| compound | case | theory | remark | result |
|---|---|---|---|---|
| freestanding (001)-oriented ZrO₂ thin film 2 cation layers thick, cut from the ferroelectric orthorhombic Pca2_1 phase | polar c axis, 2 O replaced by 2 F apiece on each surface per 27 Å² cell, faces labeled by the as-cut polarization | LDA on r2SCAN+rVV10 geometries | not checked against measurements; the film left that phase as it relaxed, and what it became depends on the search; rough, as the bare film leaves this phase | energy change from the bare film (per O replaced by 2 F, taking up HF and giving off H2O, negative if favorable) -2.537 eV |
| freestanding (011)-oriented Hf₀.₅Zr₀.₅O₂ thin film 8 cation layers thick, cut from the ferroelectric orthorhombic Pca2_1 phase | polar axis c, Hf and Zr in alternate planes, with 1 × (O replaced by N on the positive face and H⁺ added on the negative face) per 37 Å² cell | PBEsol on r2SCAN+rVV10 geometries | not checked against measurements; rough, as the bare film leaves this phase | energy change from the bare film (per pair of charges put on the faces, taking up NH3 and giving off H2O, negative if favorable) 2.132 eV |
| a free-standing (001) film of 6 cation layers cut from polar orthorhombic (Pca21) HfO2 | polar axis c, with 1 × (O replaced by 2 Cl) on each face per 26 Å² cell, faces named by its polarization as cut | r2SCAN+rVV10 | not checked against measurements; the film left that phase as it relaxed, and what it became depends on the search; rough, as the bare film leaves this phase | energy change from the bare film (per O replaced by 2 Cl, taking up HCl and giving off H2O, negative if favorable) -0.917 eV |